{"compound": "am-InGaZnO4", "system": "In atom (bonded to 6 O; 2.74 Å from the defect) at interstitial H (charge -1; as H on metal; nearest metals Zn at 1.8 Å, Ga at 1.8 Å, In at 2.1 Å, In at 2.7 Å and Zn at 3.1 Å)", "method": "HSE06 on r2SCAN geometries", "remark": "such values missed their lab check, which had only other elements; a learned potential made the glass; usually not the lowest form at this charge; the sign means little, as η is near 1", "quadrupole coupling C_Q of ¹¹⁵In [MHz]": 69}